Calculated properties

We ran MS2 on gamma-MoC (pressurized to 12 GPa) and found that its in-plane ρλ product is 16.00 10⁻¹⁶ Ω m² and its c-axis resistivity scaling figure of merit (ρ$_{0λ}$) is 19.27 10⁻¹⁶ Ω m². When SrPbSn$_2$O$_6$ in I$\bar{4}$2m, No. 121 (-0.5% [110] uniaxial strain) is calculated with DFT (PBE), the directionally averaged hole effective mass (harmonic mean) is 1.474 m_e, the E(ε) − E(0) is 0.244 meV per atom and the uniaxial stress (tension positive) is -0.936 GPa.